Calculations on B(OMe)(NMe2)2, 400 °C with B3LYP-D3(BJ) saddle energies with OrbMol vibrations in transition-state theory yield a log10 of the oxide selectivity of 3.99.
Calculations on Me3SiNHMe at 240 °C with B3LYP-D3(BJ) energies with OrbMol vibrations in transition-state theory yield a log10 of the oxide selectivity of 8.84.
With B3LYP-D3(BJ) saddle energies with OrbMol vibrations in transition-state theory, we obtain for B(CH3)(OCH2CF3)[N(CH3)2] (T = 375 °C) a log10 of the oxide selectivity of 3.51.
Calculations on CH3Si[N(CH3)2]3 at T = 200 °C with B3LYP-D3(BJ) energies with OrbMol vibrations in transition-state theory yield a log10 of the oxide selectivity of 11.1.
Calculations on bis(dimethylamino)germane at 100 °C with B3LYP-D3(BJ) energies with OrbMol vibrations in transition-state theory yield a log10 of the oxide selectivity of 8.70.